Computed values

- wurtzite AlN (P63mc), Ir on Al's site, charge +1, spin 1/2, about C1 symmetry, nucleus: Al with 4 N at 1.88 to 1.92 Å, 3.23 Å from the atom with the most spin: DD-PBE0 on HSE06 geometries (remark: the isotropic part lacks core polarization) isotropic hyperfine parameter a for ²⁷Al 10.8 MHz, ²⁷Al dipolar hyperfine coupling b (A∥ = a_iso + 2b) 0.92 MHz
- α-aluminum oxide, substitutional N on the O site paired with substitutional Si on the Al site (N(O)–Si(Al)), charge +1, spin 1/2, about C1 symmetry, nucleus: Al with 5 O at 1.82 to 1.99 Å and 1 N at 2.16 Å, 2.16 Å from the atom with the most spin: DFT-HSE06 (remark: the isotropic part lacks core polarization) isotropic hyperfine parameter a for ²⁷Al 1.35 MHz, ²⁷Al dipolar hyperfine coupling b (A∥ = a_iso + 2b) 3.56 MHz